Computed values

| crystal | symmetry | case | measured | functional | remark | result |
|---|---|---|---|---|---|---|
| Sc2TeI2 | R-3m | - | - | r²SCAN+D4 | - | elastic shear modulus 11 GPa; Young's modulus (Y) 29 GPa |
| HgGa2Se3 | P21/m | - | - | r²SCAN+D4 | - | ΔEf -0.50 eV atom⁻¹ |
| Zn2GaAsN4 | I-4 | - | - | a search for surface states (r²SCAN) | - | calculated extent of unoccupied surface states into the band gap 0.36 eV; calculated extent of occupied surface states into the band gap 1.10 eV; calculated total extent of surface states into the band gap 1.46 eV |
| Ni2Si | P-62m | - | - | r2SCAN | - | rms Fermi velocity 4.68 10⁵ m/s; plasma frequency ωp along a 3.57 eV; Drude plasma frequency for E ∥ b 3.57 eV; plasma frequency for light polarized along c 4.80 eV |
| YPdSn2 | Cmcm | - | - | r2SCAN | - | volume 22.7 A^3/atom |
| HfB12 | Fm-3m | (211) surface | - | r²SCAN+rVV10 | - | surface energy γ 3.23 J m⁻² |
| Sm2CuGe2O8 | Cm | - | - | r2SCAN | - | elastic shear modulus 43 GPa; Young's modulus (Y) 113 GPa |
| Ni2Ge3O8 | C2/m | neutral O monovacancy, O-rich limit | - | r2SCAN | - | formation enthalpy 4.68 eV |
| AlTi2O5 | Cmcm | - | - | r²SCAN+U | the magnetic order is undecided | maximum atomic magnetic moment μ_max 0.34 μ_B; μ_0M_s 0.13 T; ferromagnetic stabilization energy relative to the lowest competing magnetic order 1 meV per magnetic atom |
| Cu2PS4 | I-4 | (103) slab | - | r2SCAN | - | surface energy γ 0.41 J m⁻² |
| GdNiC2 | Amm2 | - | - | r2SCAN | - | bulk modulus 161 GPa |
| YCuSb2 | P4/nmm | (001) slab | - | learned potential, on a structure that it relaxed and DFT didn't | - | MLIP adsorption energy of OH at the MLIP-relaxed geometry, without DFT relaxation -1.49 eV |
| In2(CN2)3 | R-3c | - | - | r2SCAN | - | net magnetization 0.00 Bohr magnetons per atom |
| MgBeSn2As4 | I-4 | native Mg interstitial | - | the study of a defect (r²SCAN+rVV10, against HSE06's band edges) | - | defect formation energy (DFE) with EF at the center of the band gap, under defect-favoring growth conditions 1.79 eV; formation energy of the interstitial with the Fermi level at midgap, referenced to the pure element 0.64 eV |
| Zn3Ta2O8 | C2/c | (110) slab | - | HSE06, as a correction to r²SCAN+rVV10 | - | ionization energy (HSE06) 8.50 eV; depth of the HSE06 conduction band minimum below the vacuum level 2.99 eV |
| dolomite-type SrSn(BO3)2 | - | Ga interstitial defect | - | r²SCAN, against HSE06's band edges | - | donor ionization energy 2.14 eV; acceptor energy level EA measured from the top of the valence band 4.36 eV; depth of the defect's deepest level from the nearer band edge 2.44 eV |
| Ba2CuO2Cl2 | I4/mmm | - | - | r²SCAN+rVV10 | - | elastic shear modulus 34 GPa; Young's modulus (Y) 88 GPa |
| Sr5BeNb36O96 | Pm | - | - | r2SCAN | - | Debye velocity vD 4.22 km/s; fastest elastic wave speed in any crystal direction 7.77 km/s; minimum acoustic velocity v_min over all propagation directions 3.45 km/s; acoustic impedance Z (polycrystal) 34.3 MRayl; minimum lattice thermal conductivity at room temperature (Cahill model) 1.19 W/m·K |
| lithium gadolinium tetraphosphate (LiGdP4O12) | C2/c | - | - | r2SCAN | - | bulk modulus 60 GPa |
| Cu4Al4MoO4(SO4)7 | Cm | - | - | r²SCANh | - | calculated band-gap energy (incl. SOC) 2.76 eV; mass density 3.22 g/cm³; decomposition energy ΔEd (compound minus competing phases) 46 meV per atom |
| Sc3InS | Pnma | (201) surface | - | r²SCAN+rVV10 | - | surface energy γ 1.19 J m⁻² |
| thallium phosphide (TlP) | F-43m | - | - | r2SCAN | - | volume 27.6 A^3/atom |
| MgNi4O5(O2)2 | P2/c | - | - | r2SCAN | - | ΔEf -0.94 eV atom⁻¹ |
| YNb2O5N | P1 | - | - | HSE06 | - | ΔEf -2.75 eV atom⁻¹ |
| Mo5Ge3 | I4/mcm | - | - | r2SCAN | - | average vacancy-set energy 0.62 eV |
| In3PS3 | P3m1 | - | - | r²SCAN+rVV10 | - | calculated energy band gap 0.98 eV |
| magnesium telluride (MgTe) | F-43m | - | - | DD-RSH-CAM with spin-orbit coupling | - | calculated DD-RSH-CAM minimum direct gap minus fundamental gap 0.00 eV |
| ZnIn2GeN4 | Pmn21 | (110) slab | - | r2SCAN | - | surface energy γ 1.42 J m⁻² |
| Ag2AlBS4 | I-4 | - | - | HSE06 | - | ΔEf -0.61 eV atom⁻¹ |
| Mn5Ge3 | P63/mcm | (10-12) slab | - | r2SCAN | - | r²SCAN adsorption energy of O -0.59 eV; r²SCAN adsorption energy of N -0.08 eV; r²SCAN adsorption energy difference ΔE_N* − ΔE_O* 0.509 eV |
| ZnInGaO4 | Cm | - | - | r2SCAN | - | volume 11.7 A^3/atom |
| chalcopyrite CdGeP2 | I-42d | (110) surface | CdGeP2 (chalcopyrite, I-42d): electron affinity = 3.98 eV | band alignment in G0W0 (on r²SCAN's bands) | - | G0W0 ionization potential 5.93 eV; G0W0 electron affinity 4.36 eV; G0W0 hole injection barrier from InP at the lowest-energy surface -0.06 eV; limiting energy barrier from InP calculated with one-shot GW -0.06 eV; conduction-band discontinuity ΔEC with respect to InP (one-shot GW, lowest-energy surface) 0.18 eV |